When ScTi2V (Pmm2) is calculated with DFT-PBE, the electronic density of states near the Fermi level (within about 0.2 eV) is 1.267 states/eV per atom and the mean Fermi velocity ⟨v<sub>F</sub>⟩ is 1.967 10⁵ m/s.
When LiSnTeSe (R3m, #160) (on the lattice of AgSnTeSe) is calculated with DFT-PBE, the electronic density of states near the Fermi level (within about 0.2 eV) is 0.347 states/eV per atom and the mean Fermi velocity ⟨v<sub>F</sub>⟩ is 5.906 10⁵ m/s.
We ran DFT-PBEsol on LiAu<sub>2</sub>As<sub>2</sub> (I4/mmm, #139) (on the lattice of LiAu2P2) and found that its electronic density of states near the Fermi level (within about 0.2 eV) is 0.206 states/eV per atom.
When Na2VOsO6 (R-3m) (fixed Na2NbOsO6 cell) is calculated with DFT-PBEsol, the electronic density of states near the Fermi level (within about 0.2 eV) is 0.361 states/eV per atom.
We ran DFT-PBEsol on Re<sub>3</sub>C (Cmcm, #63) and found that its electronic density of states near the Fermi level (within about 0.2 eV) is 0.287 states/eV per atom.
We ran DFT-PBE on Fe2Co3Cu3 (P4mm) (+1.2% biaxial strain in the (001) plane) and found that its electronic density of states near the Fermi level (within about 0.2 eV) is 0.816 states/eV per atom, its spin polarization ratio near the Fermi energy is -59.85 %, its maximum local spin moment is 2.731 μ_B, its ΔE vs. the undeformed cell is 1.127 meV per atom and its mean in-plane stress σ<sub>∥</sub> (positive = tensile) is 1.478 GPa.
When YSe (Fm-3m, #225) (on the lattice of YTe) is calculated with LAK, the electronic density of states near the Fermi level (within about 0.2 eV) is 0.698 states/eV per atom and the mean Fermi velocity ⟨v<sub>F</sub>⟩ is 6.472 10⁵ m/s.
When an ultrathin sheet of HfTiSe<sub>2</sub>Te<sub>2</sub> (+1.5% uniaxial strain along a shortest lattice vector) is calculated with DFT-PBE (remark: doubtful), the electronic density of states near the Fermi level (within about 0.2 eV) is 0.274 states/eV per atom.
We ran BLYP on MnCoNi<sub>2</sub> (Pmmm, #47) (+1.5% uniaxial strain along [010]) and found that its electronic density of states near the Fermi level (within about 0.2 eV) is 0.949 states/eV per atom, its mean Fermi velocity ⟨v<sub>F</sub>⟩ is 2.679 10⁵ m/s, its spin polarization ratio near the Fermi energy is -20.95 % and its maximum local spin moment is 3.167 μ_B.
We ran DFT-PBEsol on an ultrathin sheet of CuTe and found that its electronic density of states near the Fermi level (within about 0.2 eV) is 0.318 states/eV per atom.
We ran DFT-PBE on Co2Cu3Al5 (P4/mmm) (on the lattice of Pt2Cu3Al5) (remark: doubtful: the k-mesh, or the interpolation on it, may be too coarse) and found that its electronic density of states near the Fermi level (within about 0.2 eV) is 0.357 states/eV per atom and its spin polarization ratio near the Fermi energy is 15.48 %.
When YMnS<sub>3</sub> (P6<sub>3</sub>/mmc, #194) is calculated with DFT-PBEsol (remark: doubtful), the electronic density of states near the Fermi level (within about 0.2 eV) is 0.170 states/eV per atom and the spin polarization ratio near the Fermi energy is 62.48 %.
When TaMoN<sub>2</sub> (P-6m2, #187) (at 6 GPa) is calculated with AM05, the electronic density of states near the Fermi level (within about 0.2 eV) is 0.441 states/eV per atom and the mean Fermi velocity ⟨v<sub>F</sub>⟩ is 4.942 10⁵ m/s.
When BaSnN3 (Pm-3m) (at 1.5 GPa) is calculated with DFT-r2SCAN, the electronic density of states near the Fermi level (within about 0.2 eV) is 1.103 states/eV per atom.
We ran DFT-PBEsol on GaAl<sub>5</sub> (C2/m, #12) and found that its electronic density of states near the Fermi level (within about 0.2 eV) is 0.402 states/eV per atom.
We ran DFT-PBE on Ti<sub>2</sub>Ru<sub>4</sub>PtAl<sub>3</sub> (R3m, #160) (+1.5% uniaxial strain along [0001]) and found that its electronic density of states near the Fermi level (within about 0.2 eV) is 0.356 states/eV per atom, its ΔE vs. the undeformed cell is 2.496 meV per atom and its axial stress under uniaxial loading (tensile positive) is 3.877 GPa.